niobium gallium silicide (Nb4GaSi) in I422, #97, on the lattice of Zr4GaSi by DFT-PBEsol → frequency of the lowest Γ-point optical mode (negative values denote imaginary frequencies) 89.27 cm-1
Hg4SSe3 in R3m by DFT-r2SCAN → frequency of the lowest Γ-point optical mode (negative values denote imaginary frequencies) 17.04 cm-1
Ti-In-Al compound Ti3InAl2 in P4/mmm, #123 by DFT-PBEsol → frequency of the lowest Γ-point optical mode (negative values denote imaginary frequencies) 97.23 cm-1, basal-plane resistivity due to electron-phonon scattering at room temperature 13.69 uOhm cm, e-ph resistivity at room temperature (I ∥ c) 51.97 uOhm cm, λ 0.282, mean free path le of conduction electrons at room temperature 6.305 nm
lithium zirconium selenide (LiZrSe2) in P-3m1, #164, -1.5% uniaxial strain along [0001] by MACE-MPA-0 (machine-learned potential) → frequency of the lowest Γ-point optical mode (negative values denote imaginary frequencies) 129.8 cm-1
AsN3Nb2Ta2 in Pmm2, #25 by DFT-r2SCAN → frequency of the lowest Γ-point optical mode (negative values denote imaginary frequencies) 83.60 cm-1
cesium lead gallium chloride (CsPbGaCl6) in P312, #149 by DFT-r2SCAN → frequency of the lowest Γ-point optical mode (negative values denote imaginary frequencies) -35.30 cm-1, one-third of the trace of the high-frequency dielectric tensor 2.752, polarization-averaged long-wavelength refractive index 1.659, birefringence Δn (ne − no) -0.163
B2PSb in R3m, #160, +1% uniaxial strain along [0001] by DFT-PBEsol → frequency of the lowest Γ-point optical mode (negative values denote imaginary frequencies) 81.45 cm-1, κl,avg (300 K) 110.0 W/m·K, phonon thermal conductivity perpendicular to the c-axis at room temperature 143.2 W/m·K, average κL at room temperature (isotopically pure) 131.1 W/m·K
As3GaIn3N in P3m1, #156 by PET-OMat-S (machine-learned potential) → frequency of the lowest Γ-point optical mode (negative values denote imaginary frequencies) 33.88 cm-1